First-principles data

At the r²SCAN-D4/SMD//B3LYP-D4 level, the Ge(OH)3-OSiH3 + H3O⁺ acid hydrolysis reaction (aqueous, Ge-O cleavage, SiGe oxide cluster model) (4 extra explicit H2O, [etchant] = 1 M, associative pathway) (remark: this method missed its lab check; probably too high, as the hydronium must stay beside the bond) shows a ΔG(separated reactants → reactant complex) at 25 °C of 18.1 kJ/mol, a free energy of the Ge–O bond-forming transition state TS1 relative to the isolated reactants at 25 °C of 37.5 kJ/mol, a G(first intermediate, adduct) − G(separated reactants) at 25 °C of 31.1 kJ/mol, a Gibbs free energy of the second transition state (H transfer) relative to the separated reactants at 25 °C of 40.2 kJ/mol, a ΔG(IM2) relative to isolated reactants (adduct, T = 25 °C) of 37.5 kJ/mol and a G(INT3, adduct) − G(separated reactants) at 25 °C of 44.1 kJ/mol. At the rev-vdW-DF2 level, Al(Me-amd)(C2H5)* on Al-terminated Ni2Al3(10-11) (Me-amd: N,N'-dimethylacetamidinate) shows a ΔΦ_ads at an area of 1.21 nm² per adsorbate of -0.38 eV and a harmonic ν_max of the adsorbate of 3002 cm-1. At the r²SCAN+rVV10 level, rock salt Al0.67Sc0.33N with Hf on 8.33% of the cation sites and C on 8.33% of the anion sites (stress-free, one quasi-random Al28Sc16Hf4C4N44 cell) shows an ECN of N of 5.7, a mean bond length around N of 2.122 Å, an ECN of C of 5.8 and a mean bond length around C of 2.142 Å. According to DD-PBE0 on HSE06 geometries, Si on La's site next to Zr on La's site in hexagonal La2O3 (P-3m1) (charge +1, spin 1/2, about Cs symmetry, nucleus: La with 7 O at 2.37 to 2.72 Å, 5.76 Å from the atom with the most spin, mean of 2 alike) (remark: hardly checked against measurements for such a metal; this charge is never the stable one; the isotropic part lacks core polarization) has an isotropic HFCC for lanthanum-139 of 7.67 MHz and a lanthanum-139 axial hyperfine parameter b (with A∥ = a + 2b) of 0.29 MHz. According to r2SCAN, interstitial C in TiB2 (P6/mmm) (most stable site, C next to 2 B, host B displaced off the lattice sites) has a QTAIM atomic charge q(C) of -2.42 e and a Bader atomic volume of carbon of 10.2 Å³. According to DD-PBE0, Cl_i defect in amorphous In-Ga-Zn oxide, cation ratio In:Ga:Zn = 5:1:3 (site-averaged, E_F at the CBM, relative to ½Cl2) (remark: a learned potential made the glass; not checked against measurements) has a defect formation energy, q = -1 of -0.82 eV. According to HSE06, a Si3≡Si• dangling bond near the Al2O3/Si(001) interface (0.5 Å into the Si from interface 2, the lower (001) face of Si against Al2O3, total charge 0, reaction: Si-F + H2O → Si-OH + HF) (remark: one path at one site in one model; an end point may not be fully relaxed; not checked against measurements) has an E_rel of the initial state (ref. charge-neutral passivated site alone and free H2O) of -0.16 eV. According to PBEsol ΔSCF on HSE06 geometries, an O atom (bonded to 2 Si at 1.62 to 1.64 Å with an angle of 136°; 2.7 Å from the defect's centre; 0.1 Å into the Si from the interface) at interstitial O (charge 0; 0.5 Å into the Si from the interface) in a stack of Si(001)–Si4O5N2 interface (remark: atoms' shifts narrowly missed their lab check; one small model of the interface; includes this model's interface dipole) has an E_B − ⟨E_B⟩ for O 1s (average taken inside the amorphous Si4O5N2 without the defect) of -0.83 eV, an initial-state component of the O 1s binding-energy shift, referenced to the average peak position inside the pristine a-Si4O5N2 of -0.11 eV and a final-state term in ΔE_B(O 1s), taking the interior mean of the defect-free amorphous Si4O5N2 as zero of -0.72 eV. According to HSE06, As on C's site next to N on C's site in C (Fd-3m) (charge +1, spin 1/2, about Cs symmetry, nucleus: As with 1 N at 1.71 Å and 3 C at 1.77 to 1.78 Å, part of the defect, 2.71 Å from the atom with the most spin) (remark: the isotropic part lacks core polarization; in a test radical the isotropic part was over 25% off the all-electron value) has a Fermi contact hyperfine constant of ⁷⁵As of -1.66 MHz and a ⁷⁵As anisotropic HFCC (A∥ − A_iso)/2 of -1.40 MHz. At the transition-state theory on HSE06-D3(BJ)//r²SCAN+rVV10 with a ωB97M-V cluster correction level, the etch step (*O)SiF2(CH3) + HF(g) → *OH + SiF3(CH3)(g) (HF breaking the last Si-O back bond) on α-cristobalite SiO2(101) surface with 4.9 single silanols/nm² (1.63 nm² slab model) (remark: r2SCAN+rVV10 missed its lab check on barriers) shows a log₁₀ of the barrier-crossing rate (s⁻¹ per free site) from the gas phase at 25 °C and 1 Torr of -9.9, a log₁₀ of the barrier-crossing rate (s⁻¹ per free site) from the gas phase at 250 °C and 1 Torr of -4.8, a log₁₀ of the barrier-crossing rate (s⁻¹ per free site) from the gas phase at 600 °C and 1 Torr of -2.0, a log₁₀ of the surface reaction rate constant k (s⁻¹) from the adsorbed state at 25 °C of -8.6, a log₁₀ of the surface reaction rate constant k (s⁻¹) from the adsorbed state at 250 °C of 0.2 and a log₁₀ of the surface reaction rate constant k (s⁻¹) from the adsorbed state at 600 °C of 4.8. According to r2SCAN, a C-on-S substitution in 2H-molybdenum disulphide (P6_3/mmc, hexagonal) (M_tot = 0 μ_B at q = 0, M_tot = 1 μ_B at q = -1) has a configuration coordinate displacement ΔQ for the 0/-1 transition of 0.77 amu^½ Å and a maximum atomic displacement between charge states 0 and -1 of 0.12 Å. At the DD-r²SCAN level, the Ga–H complex (Ga_Mg–H_i) in magnesia (Fm-3m, cubic) (lowest-energy structure taken separately for each charge) (remark: not checked against measurements) shows a relaxation volume in charge state -2 with the Fermi level at the valence band maximum of 25.7 Å³, a relaxation volume at charge -2, Fermi level at the bottom of the conduction band of 4.9 Å³, a change in formation energy per unit tensile biaxial strain in the (001) plane for charge state -2 with the Fermi level at the valence band maximum of -405 meV/%, a strain derivative of the defect formation energy for uniaxial stress along [110] (tensile strain positive), charge state -2, E_F at the VBM, minimum over defect orientations of -193 meV/% and a strain coefficient of the formation energy (tension positive) for uniaxial loading along [110] with free lateral relaxation, most positive over orientations, charge -2, Fermi level at E_V of -187 meV/%. According to r²SCAN+rVV10, clean RuO2(110) with adsorbed CO (associative (non-dissociative) adsorption at 0.85 nm⁻²) (remark: the slab's magnetism is unchecked; the slab's magnetism is probably much exaggerated) has an E_def(surface) of 0.50 eV, a distortion energy of the adsorbate, E_dist,ads of 0.01 eV, an interaction energy (E_int) of the distorted fragments, adsorbate and surface of -2.23 eV, a ΔE_c,nl on adsorption (nonlocal dispersion term) of -0.16 eV, a ΔZPVE upon adsorption of 0.09 eV and a highest-frequency harmonic mode of the adsorbate of 2067 cm-1. At the ωB97M(2) with measured sublimation enthalpies level, the reaction Cu(acac)2(g) + HCOOH(g) → Cu(s) + Hacac(g) + CH3C(CH2)OH(g) + CH2CO(g) + CO2(g) (Hacac: acetylacetone (enol), acac: acetylacetonate) (remark: the same calculation in ωB97M-V missed its lab check) shows an enthalpy of reaction at 298 K of 0.64 eV. According to PBEsol on HSE06 geometries, the Ge–Mn complex (Ge_Ga–Mn_Ga) in wurtzite gallium(III) nitride (charge +1, spin 2, about C1 symmetry, nucleus: Ga with 4 N at 1.94 to 1.97 Å, 3.18 Å from the atom with the most spin) has a ⁶⁹Ga nuclear quadrupole coupling eQV_zz/h of 8.28 MHz and a spin-up minus spin-down electron count in the atom's Voronoi cell of 0.013 electrons. At the ωB97M-V//ωB97X-D3(BJ) level, the gas-phase dissociation SnMe3(SMe)⁺ → SnMe3 + SMe⁺ (rearranged) (remark: not checked against measurements) shows an energy of dissociation at 0 K of 2.88 eV. According to r²SCAN+rVV10, the reaction N-Zr(C5H5)(NH2)2* + NH3 → N-Zr(NH2)3* + CpH (co-reactant's ligand exchange; following N-H* + ZrCp(NMe2)3 → N-Zr(C5H5)(NMe2)2* + HNMe2 and then N-Zr(C5H5)(NMe2)2* + NH3 → N-Zr(C5H5)(NH2)(NMe2)* + HNMe2 and then N-Zr(C5H5)(NH2)(NMe2)* + NH3 → N-Zr(C5H5)(NH2)2* + HNMe2; the grafted Zr is bonded to one NH of the surface) on (0001) surface of β-Si3N4 covered with NH2 (6.0 nm⁻²) and NH (6.0 nm⁻²) (lateral cell size 1.50 nm²) has a calculated electronic gap of the thin slab model with its surface states prior to the reaction step of 3.64 eV and a calculated transition-state bandgap of the thin slab with surface states included of 2.80 eV. At the optB88-vdW on rev-vdW-DF2 geometries level, an ordered monolayer of the carboxylic acid C3H6O2 (R-COOH → RCOO* + ½ H2, R = ethyl) on bare RuAl(110) surface (3.19 molecules/nm², 2 per cell) (remark: not checked against measurements; r2SCAN+rVV10's magnetism here may be an artefact; noisy by about 0.05 eV) shows a WF of the uncoated surface of 4.92 eV. At the rev-vdW-DF2 level, the P_Si defect 5.4 Å beneath the Sc-terminated (010) surface of ScSi (cell axes ordered c < a < b) (remark: run without spin, though it may be magnetic) shows a Δz of P from the topmost clean-surface atoms (positive outward) of -5.35 Å, an off-centre displacement of the phosphorus atom of 0.04 Å, a shortest P–Si distance of 2.50 Å, a shortest P–Sc distance of 2.69 Å, an AIM atomic charge q_P of -1.67 e and a maximum host-atom displacement of 0.04 Å. At the PBEsol level, polar orthorhombic Hf0.5Zr0.5O2 (S.G. 29, Pca21), 3.12% O site vacancies, uncompensated ((001) layer, -2% biaxial strain, one quasi-random Hf16Zr16O62 structure, lowest polarization-inversion path found with no constraint on the path, 32 formula units) (remark: not checked against measurements; a path that begins at a vacancy wasn't tried) shows a ferroelectric switching barrier of 30.7 meV per formula unit. At the r2SCAN level, an O vacancy with added 2 F near the interface of Al-doped HfO2/SiO2 on Si(001) (0.5 Å into the amorphous SiO2 from interface 2, the first interface of SiO2 with HfO2) (remark: one site in one model; shallow levels aren't counted) shows a most stable charge state over the full Si bandgap of 0.00 e. According to HSE06, interstitial H next to interstitial H in ZrSiO4 (I41/amd) (charge -1, spin 1/2, about C1 symmetry, nucleus: Zr with 8 O at 2.15 to 2.30 Å and 2 H at 2.29 to 2.46 Å, 3.63 Å from the atom with the most spin) (remark: this charge is never the stable one) has a spin-up minus spin-down electron count in the atom's Voronoi cell of 0.101 electrons, a spin-up minus spin-down s occupation in the atom's PAW sphere of 0.009 electrons and a d-projected spin magnetization within the atom's PAW sphere of 0.085 electrons. According to r²SCAN+rVV10, the band of the antisymmetric deformation of CH3 bonded to Ir (mixed with the antisymmetric deformation of CH3 bonded to Pt; 2 modes per cell) at the reacting site after the step Pt(MeCp)Me3 → Pt(MeCp)Me2* + Me* on bare Ir(111) (1.0 nm² cell) (remark: such values missed their lab check in r2SCAN+rVV10; other bonds also changed, which the equation doesn't show; the product may have lower forms) has a harmonic frequency ω of the band's lowest-frequency mode of 1416 cm-1 and a highest harmonic normal-mode frequency within the band of 1426 cm-1. At the HSE06-D3(BJ)//r²SCAN+rVV10 level, the ligand transfer F* + Sn(CH3)4 → CH3* + SnF(CH3)3, which hands CH3 to a top Zn atom (originally bonded to 4 F and 1 O) on fluorinated wurtzite ZnO(10-10) with 11.9 F/nm² (A = 1.34 nm² per surface cell) (remark: not checked against measurements; the surface is metastable, as it has a lower form) shows a ΔE of the deepest bound state found vs. the separated reactants of -0.73 eV and a ΔE_rxn from the most strongly bound state found to the separated products of 1.24 eV. According to HISS, a Ni-on-Al substitution in rhombohedral LAO (M_tot = 0 μ_B at q = +1, M_tot = 1 μ_B at q = 0) (remark: this method missed its lab check) has a donor level (0/+) above E_v of 1.44 eV and a donor ionization energy (0/+) of 4.72 eV. At the r2SCAN level, an extra Y atom in amorphous Si3N4 (charge +2, Fermi level at mid-gap, mean over cells' lowest sites) (remark: not checked against measurements; a learned potential made the glass; the guest binds to a flaw of the glass in some cells; charge or spin leaves the guest in some cells; the glass settled further in some cells) shows a solution energy referenced to bulk Y of -0.82 eV. According to HSE06, oxygen-vacancy–nitrogen complex near the interface of an amorphous SiO2 film on amorphous InGaZnO4 (3.1 Å into the a-InGaZnO4 from interface 2) (remark: one site in one model) has a net spin magnetic moment in charge state +2 of 1 μ_B, a nearest-neighbour distance of the N atom (N–O), q = +2 of 1.360 Å, an IAO atomic charge of N for the defect in charge state +2 of -0.46 e and a largest local magnetic moment by Hirshfeld analysis, on N, charge state +2 of 0.57 μ_B. At the r²SCAN ΔSCF level, a Zn atom (with a share of the trapped electrons; neighbours O at 1.98, 2.06 and 2.13 Å; nearest metal Ga at 2.44 Å; 1.72 Å from the defect) at an O vacancy holding one H (charge -1; as H on metal; the missing O was bonded to 2 Ga and 2 Zn; nearest metals Ga at 1.6 Å, Zn at 1.7 Å, Zn at 2.0 Å, Ga at 2.5 Å and Zn at 3.4 Å) in amorphous phase of InGaZnO4 (3 K/ps quench) (remark: not checked against measurements; a learned potential made the glass; it may ionize in a larger cell; metals trap two of the electrons, and in HSE06 such forms are almost never as stable as charge +1; without the cell's charged background, about 0.2 eV higher per unit of positive charge) shows a Zn 2p BE shift vs. mean Zn BE of the defect-free film of -0.10 eV. At the r²SCAN+rVV10 on rescaled PBEsol geometries level, the A step (close-packed, with a square microfacet) on the (111) surface of Ni (Fm-3m) (unreconstructed, one layer high, from the vicinal (335) surface with terraces 7.8 Å wide) (remark: such dipoles came out smaller than the few measured ones) shows a step-induced dipole moment μ per edge repeat (μ > 0 lowers the work function) of 0.120 D. According to ωB97M-V//ωB97X-D3(BJ), the gas-phase protolysis Ti(CH3)Cl3 + CH3OH → Ti(CH3O)Cl3 + CH4 (remark: this method missed its lab check on transition metals' reaction enthalpies) has a heat of reaction ΔH at 298 K of -169.9 kJ/mol, a free enthalpy of reaction Δ_rG at 100 °C and 1 bar of -162.3 kJ/mol, a free enthalpy of reaction Δ_rG at 200 °C and 1 bar of -159.1 kJ/mol, a free enthalpy of reaction Δ_rG at 300 °C and 1 bar of -155.5 kJ/mol and a free enthalpy of reaction Δ_rG at 400 °C and 1 bar of -151.6 kJ/mol. According to harmonic transition-state theory on rev-vdW-DF2, CH3OH(ads) → CH3(ads) + OH(ads) on Ru(10-15) at a p-cymene precoverage of 0.6 nm⁻² (1.69 nm² cell, cymene: p-cymene) (remark: this method missed its lab check on clean surfaces' barriers; the search may have missed a lower arrangement of the layer) has a 200 °C forward rate constant, log10(k/s⁻¹) of -1.3, a 300 °C forward rate constant, log10(k/s⁻¹) of 1.3, a 400 °C forward rate constant, log10(k/s⁻¹) of 3.2, a log10 of the reverse rate constant in s⁻¹ at 300 °C, per site at unit coverages of -11.7 and a common logarithm of the reaction probability per surface collision from the gas phase at 300 °C, layer blocking not included of -7.3. According to r2SCAN, rhombohedral (R3m) InGaZnO4 in which 6.25% of the Zn is replaced by W ([W] = 7.7×10²⁰ cm⁻³) (Ga and Zn on distinct layers, neutral supercell dopants, host r2SCAN lattice constants, 3m site symmetry, SOC neglected) (remark: not checked against measurements) has a M_rms·V_cell for dopant scattering of electrons (q = 0.60 Å⁻¹, states 1.09 eV from E_c) of 19 eV Å³.